Computed values

According to PBE, hafnium zirconium tin oxide (HfZrSn<sub>2</sub>O<sub>8</sub>) in #16 (remark: doubtful: the cell and its end members may not have kept one structure) has an excess enthalpy over a mechanical mixture of P-42m HfZr<sub>3</sub>O<sub>8</sub> and P-42m HfSn<sub>3</sub>O<sub>8</sub> of -4.386 meV/atom.